DFT results

formula & symmetry & method & remark & ΔE_mix vs. P3m1 RbNa5As2 and P3m1 CsNa5As2 [meV/atom] \\
\hline
CsRb2Na15As6 & P31m & HSE06 & doubtful: it includes the strain energy of another functional's geometry & 1.983 \\